1. antiperovskite InLa₃N, r2SCAN lattice parameters and atomic positions: PBEsol (remark: without dispersion, so weakly bound layers or chains may lie too far apart) G/A (ballistic) across (001) 0.333 ×10¹⁵ S/m², G/A (ballistic) across (110) 0.356 ×10¹⁵ S/m², G/A (ballistic) across (111) 0.368 ×10¹⁵ S/m²